Computed values

pair of neutral N and Lu atoms in vacuum, lowest electronic state found, relative to the separate atoms by scalar-relativistic PBE0 (remark: not checked against measurements) => two-body interaction energy at 0.5 Å separation 741.1 eV, two-body interaction energy at 0.6 Å separation 408.3 eV, two-body interaction energy at 0.7 Å separation 229.4 eV, two-body interaction energy at 0.8 Å separation 128.7 eV, two-body interaction energy at 0.9 Å separation 72.26 eV, two-body interaction energy at 1 Å separation 40.50 eV
bare (110) face of tungsten, reaction Mo(NtBu)2(NMe2)2 → Mo(NtBu)(NMe2)2* + NtBu* (Mo(NtBu)2(NMe2)2 = bis(tert-butylimido)bis(dimethylamido)molybdenum) at a full inhibitor layer of ethanol (bound by EtOH → C2H5O* + ½ H2; 6.7 per nm²), 1.48 nm² cell, gas at 10 Pa by transition-state theory on rev-vdW-DF2//r2SCAN+rVV10 (remark: not checked against measurements; a structure isn't fully relaxed; from a constrained structure, not a true saddle; its electronic state is in doubt; the inhibitors move aside, over an unknown barrier; with estimated vibrations) => base-10 logarithm of the unimolecular rate constant from the adsorbed state in s⁻¹ at 250 °C -65.5
solid phase of Mn(CO)₅H, molecular crystal, space group C2/c, 4 formula units per primitive cell by PBE0-D4//rev-vdW-DF2 (remark: the same calculation in rev-vdW-DF2 missed its lab check on differences between like compounds; melting and decomposition are ignored; this method overstates metal-organics' vapor pressures, on average over tenfold) => log10 VP (Pa, -100 °C) -2.5, log10 VP (Pa, -50 °C) 1.4, log10 VP (Pa, 0 °C) 3.9, log10 VP (Pa, 25 °C) 4.8, sublimation point at 1 Torr 235 K
sapphire (alumina), Si(Al)-Va(Al) complex, charge 0, spin 1, about C1 symmetry, nucleus: Al with 6 O at 1.82 to 2.00 Å, 1.94 Å from the atom with the most spin by PBEsol on HSE06 geometries (remark: the isotropic part lacks core polarization) => isotropic ²⁷Al HFCC -9.16 MHz, axial hyperfine coupling constant b of ²⁷Al with A∥ = a + 2b 0.40 MHz
single Zn-for-Mo substitution 1.5 Å under the terminating Si plane of Mo₃Si(110), Zn relaxes off the site by rev-vdW-DF2 (remark: this method missed its lab check on pure metals) => substitution energy E_sub (Zn on the Mo site, elemental solid reference states) 1.00 eV, energy of the impurity at this site relative to the same kind of site 4.1 Å deep (negative means more stable here) -0.67 eV
Pd adatom on free-standing 1L 1H-WSe₂ with one V_W point defect, at the transition state for passing through by r2SCAN+rVV10 => Δz from the sheet mid-plane (positive upward) 0.00 angstrom, electrons lost by Pd according to Bader charge analysis 0.15 e, Hirshfeld spin population of Pd, N↑ − N↓ 0.00 Bohr magnetons, N↑ − N↓ 0 Bohr magnetons, shortest palladium–selenium distance 2.44 angstrom, shortest palladium–tungsten distance 2.86 angstrom
RuAl (CsCl prototype), Σ3 (112)[1-10] symmetric tilt grain boundary, Cl on Ru site, one solute atom per 0.87 nm² by RPBE (remark: not checked against measurements) => segregation energy at the most stable site, relative to a substitutional site in bulk RuAl (negative = favorable segregation) -0.83 eV
inward hopping of H at the Mo (110) facet, the most weakly bound atom of an adsorbed layer of 14.3 H atoms/nm² (8 per cell), with the others left on the surface, from its most stable site up to 2.15 Å deep to that 2.15 to 4.3 Å deep by rev-vdW-DF2 (remark: not checked against measurements) => energy barrier for the entire pathway, neglecting zero-point vibrational energy 0.44 eV, change in the energy barrier on including zero-point energy -0.04 eV, frequency factor at 300 °C 1.1e+13 s⁻¹
titanium-doped Hf₀.₅Zr₀.₅O₂ in the polar Pca2_1 phase, Ti on 6.25% of cation sites, (001) film at +2% biaxial strain, one quasi-random Hf15Zr15Ti2O64 cell, lowest unconstrained path found for polarization reversal in 32 formula units by DFT-PBEsol (remark: not checked against measurements; the path passes a structure below both polar states; its saddle is one of uniform reversal) => ΔE_sw (switching barrier) 4.5 meV per formula unit
non-crystalline SiO₂ carrying 4.1 Si-CH₃ moieties per nm², etch step (*O)3Si(CH3) + HF(g) + HF(g) → (*O)3SiF + CH4(g) + HF(g) (HF replacing CH3, with a second HF as the proton's relay), at the Si that starts bonded to O at 1.62, O at 1.64, O at 1.67 and C at 1.85 Å, whose 1.85 Å bond breaks, 1.45 nm² cell by HSE06-D3(BJ)//r2SCAN+rVV10 with a CCSD(T) cluster correction (remark: not checked against measurements; may include the release of crowding strain; one patch of a glass that a learned potential made; one site of one small amorphous model) => net energy change from isolated reactants to isolated products -1.66 eV, E(adsorbed products) − E(separated reactants) -2.05 eV, ΔE for desorbing both volatile reaction products 0.39 eV
wurtzite GaN with Ca on 8.33% of the cation sites and Zr on 8.33% of the cation sites, stress-free, one quasi-random Ga40Ca4Zr4N48 cell by DFT (LDA) (remark: not checked against measurements) => lattice parameter a 3.239 angstrom, unit-cell dimension along the c axis 5.185 angstrom
Ni3Al [Pm-3m], Cl migration by the interstitial mechanism by DFT-r2SCAN (remark: not checked against measurements; run without spin, though r2SCAN would give the crystal moments; the small cell strains the interstitial, raising its energy; the small cell strains the saddle, raising its energy) => migration energy for three-dimensional diffusion excluding zero-point energy 1.17 eV, migration energy for three-dimensional diffusion including zero-point energy 1.14 eV
one Ir atom on free-standing monolayer 1H-MoS2 with Re in place of one Mo, where it lands by r2SCAN+rVV10 (remark: this method missed its lab check) => distance of the atom from the monolayer mid-plane 2.60 angstrom
nitrided SiO₂ on (001) silicon, Si atom (bonded to 2 O at 1.62 to 1.64 Å and 2 Si at 2.33 Å; 0.7 Å into the Si from the interface) in a stack by PBEsol ΔSCF on HSE06 geometries (remark: atoms' shifts narrowly missed their lab check; one small model of the interface; the frozen core made Si's shifts 12% too large in test molecules) => silicon 2p binding energy minus its average over the interior of the Si layer 1.56 eV, initial-state contribution to the Si 2p core-level shift relative to the mean line inside the Si 0.86 eV, screening contribution to the Si 2p binding energy shift relative to the average in the interior of the Si layer 0.70 eV
a-InGaZnO (In:Ga:Zn = 5:1:6), O atom (bonded to 2 In and 2 Zn; 2.66 Å from the defect) at an O vacancy holding two H (charge 0; as two H on metals; the missing O was bonded to 1 In and 3 Zn; nearest metals Zn at 1.9 Å, Zn at 1.9 Å, In at 2.1 Å, Zn at 2.2 Å and In at 3.6 Å) by HSE06 on r2SCAN geometries (remark: such values missed their lab check; a learned potential made the glass) => oxygen-17 quadrupolar coupling C_Q 1.40 MHz
surface-bound CH₃ on (10-11)-oriented hexagonal MoSi₂ with silicon termination by detailed balance with unit sticking on r2SCAN+rVV10//rev-vdW-DF2 (remark: the same calculation in rev-vdW-DF2 missed its lab check on binding energies) => log10 k_des (s⁻¹) at 200 °C -8.6, log10 k_des (s⁻¹) at 300 °C -4.3, log10 k_des (s⁻¹) at 400 °C -1.3